Computed values

r²SCAN run on In2PSb (R3m), at 8 GPa finished: lowest optical phonon frequency at Γ (imaginary shown as negative) = 25.30 1/cm
PBE+D3(BJ) run on InGa3Se4 (P3m1) finished: lowest optical phonon frequency at Γ (imaginary shown as negative) = 19.58 1/cm
PBE run on ordered Si0.5Ge0.5 (No. 187) finished: lowest optical phonon frequency at Γ (imaginary shown as negative) = 51.73 1/cm
PBE run on L10 iron palladium (No. 123) finished: lowest optical phonon frequency at Γ (imaginary shown as negative) = 163.4 1/cm
EAM (force field) run on L1₀-ordered AuAg, biaxially strained by -0.5% in the (100) plane finished: lowest optical phonon frequency at Γ (imaginary shown as negative) = 100.1 1/cm
MACE-MPA-0 (machine-learned potential) run on Ba2BiNbO6 (No. 38) finished: lowest optical phonon frequency at Γ (imaginary shown as negative) = 20.28 1/cm
GFN1-xTB (tight binding) run on ordered Ge0.75Si0.25 (No. 186), biaxially strained by -0.8% in the (0001) plane finished: lowest optical phonon frequency at Γ (imaginary shown as negative) = 42.86 1/cm
LDA run on trigonal selenium (No. 154) (remark: doubtful: it relaxed to a cell whose proportions differ from the given one's by over 8%) finished: lowest optical phonon frequency at Γ (imaginary shown as negative) = 135.6 1/cm